## the gas-phase dissociation FeCp(SiH3)(CO)2 → FeCp(SiH3)(CO) + CO
B2GP-PLYP-D3(BJ)//ωB97X-D3(BJ) results
remark: not checked against measurements; the double hybrid and the other functionals disagree; spin-contaminated
BDE at 0 K: 3.08 eV

## the gas-phase dissociation IrCp(CO)(N2) → IrCp(N2) + CO
PBE0-D3(BJ)//ωB97X-D3(BJ) results
remark: not checked against measurements
BDE at 0 K: 2.94 eV

## dissociation of CHFClBr into CFClBr and H in the gas phase
r²SCAN-D4//ωB97X-D3(BJ) results
remark: not checked against measurements
BDE at 0 K: 3.86 eV

## gas-phase dissociation SnCl2(NMe2) → SnCl2 + NMe2
r²SCAN-D4//ωB97X-D3(BJ) results
remark: not checked against measurements
BDE at 0 K: 1.09 eV

## gas-phase dissociation Ru(CO)4(SMe2) → Ru(CO)4 + Me2S
PBE0-D3(BJ)//ωB97X-D3(BJ) results
remark: not checked against measurements
BDE at 0 K: 1.14 eV

## Fe(C4H6)(CO) → Fe(C4H6) + CO (gas phase), ligand: butadiene
r²SCAN-D4//ωB97X-D3(BJ) results
remark: not checked against measurements
BDE at 0 K: 2.19 eV

## the gas-phase dissociation InMe(OMe) → In(OMe) + CH3
PBE0-D3(BJ)//ωB97X-D3(BJ) results
remark: not checked against measurements
BDE at 0 K: 0.68 eV

## gas-phase dissociation Rh(MeCp)(cod) → Rh(MeCp) + cod, cod: 1,5-cyclooctadiene
r²SCAN-D4//ωB97X-D3(BJ) results
remark: not checked against measurements
BDE at 0 K: 3.97 eV

## gas-phase dissociation SiH2(PMe3) → SiH(PMe3) + H
CCSD(T)//ωB97X-D3(BJ) results
remark: not checked against measurements
BDE at 0 K: 3.22 eV

## the gas-phase dissociation MoO2(NH2)2 → MoO(NH2)2 + O
PBE0-D3(BJ)//ωB97X-D3(BJ) results
remark: not checked against measurements; a ground state's spin is unsure
BDE at 0 K: 6.68 eV

## gas-phase dissociation AlMe3(NHMe2) → AlMe3 + HNMe2
B2GP-PLYP-D3(BJ)//ωB97X-D3(BJ) results
remark: not checked against measurements
BDE at 0 K: 1.19 eV

## gas-phase dissociation BBr3(OMe2) → BBr2(OMe2) + Br
B2GP-PLYP-D3(BJ)//ωB97X-D3(BJ) results
remark: not checked against measurements
BDE at 0 K: 4.03 eV

## gas-phase dissociation SnH(OMe)2 → Sn(OMe)2 + H
PBE0-D3(BJ)//ωB97X-D3(BJ) results
remark: not checked against measurements
BDE at 0 K: 0.92 eV

## gas-phase dissociation InMe(tBu) → InMe + tBu
ωB97M-V//ωB97X-D3(BJ) results
remark: not checked against measurements
BDE at 0 K: 0.65 eV

## gas-phase dissociation Ni(CO)2(SMe2) → Ni(CO)2 + Me2S
PBE0-D3(BJ)//ωB97X-D3(BJ) results
remark: not checked against measurements
BDE at 0 K: 1.17 eV

## gas-phase dissociation Ir(Me-amd)(CO) → Ir(Me-amd) + CO, Me-amd: N,N'-dimethylacetamidinato
ωB97M-V//ωB97X-D3(BJ) results
remark: not checked against measurements; far from the other functionals
BDE at 0 K: 3.00 eV

## gas-phase dissociation Zr(MeCp)2Me → Zr(MeCp)2 + CH3
PBE0-D3(BJ)//ωB97X-D3(BJ) results
remark: not checked against measurements
BDE at 0 K: 2.86 eV

## the gas-phase dissociation IrO(OH) → Ir(OH) + O
ωB97M-V//ωB97X-D3(BJ) results
remark: not checked against measurements; unsure, as CCSD(T) disagrees; includes a large, rough spin-orbit shift
BDE at 0 K: 5.56 eV

## dissociation of SeOF2 into SeOF and F in the gas phase
r²SCAN-D4//ωB97X-D3(BJ) results
remark: not checked against measurements
BDE at 0 K: 3.72 eV

## the gas-phase dissociation HCN → CN + H, parent molecule: hydrogen cyanide
r²SCAN-D4//ωB97X-D3(BJ) results
remark: not checked against measurements
BDE at 0 K: 5.31 eV

## gas-phase dissociation Ru(allyl)I(CO) → Ru(allyl)I + CO
ωB97M-V//ωB97X-D3(BJ) results
remark: not checked against measurements; far from the other functionals
BDE at 0 K: 1.79 eV

## Ni(PF3)2 → Ni(PF3) + PF3 (gas phase)
r²SCAN-D4//ωB97X-D3(BJ) results
remark: not checked against measurements
BDE at 0 K: 1.94 eV

## gas-phase dissociation InMe2I → InMeI + CH3
ωB97M-V//ωB97X-D3(BJ) results
remark: not checked against measurements
BDE at 0 K: 2.66 eV

## gas-phase dissociation ZnMe(iPr) → ZnMe + iPr
PBE0-D3(BJ)//ωB97X-D3(BJ) results
remark: not checked against measurements
BDE at 0 K: 2.50 eV

## gas-phase dissociation In(NHMe)3 → In(NHMe)2 + NHMe
PBE0-D3(BJ)//ωB97X-D3(BJ) results
remark: not checked against measurements
BDE at 0 K: 2.49 eV

## gas-phase dissociation GeH2(PMe3) → GeH(PMe3) + H
ωB97M-V//ωB97X-D3(BJ) results
remark: not checked against measurements
BDE at 0 K: 2.96 eV

## gas-phase dissociation FeCp(OH) → FeCp + OH
B2GP-PLYP-D3(BJ)//ωB97X-D3(BJ) results
remark: not checked against measurements; a ground state's spin is unsure
BDE at 0 K: 4.48 eV

## gas-phase dissociation GaMe2(CH2tBu) → GaMe2 + CH2tBu
B2GP-PLYP-D3(BJ)//ωB97X-D3(BJ) results
remark: not checked against measurements
BDE at 0 K: 3.10 eV

## dissociation of AsOBr3 into AsBr3 and O in the gas phase
r²SCAN-D4//ωB97X-D3(BJ) results
remark: not checked against measurements
BDE at 0 K: 3.13 eV

## gas-phase dissociation Te(iPr) → Te + iPr
r²SCAN-D4//ωB97X-D3(BJ) results
remark: not checked against measurements; a structure keeps a stray imaginary mode
BDE at 0 K: 1.91 eV

## dissociation of SiCl(OH)2 into Si(OH)2 and Cl in the gas phase
CCSD(T)//ωB97X-D3(BJ) results
remark: not checked against measurements
BDE at 0 K: 2.65 eV

## gas-phase dissociation Si(OMe)3(OAc) → Si(OMe)3 + OAc
r²SCAN-D4//ωB97X-D3(BJ) results
remark: not checked against measurements
BDE at 0 K: 4.91 eV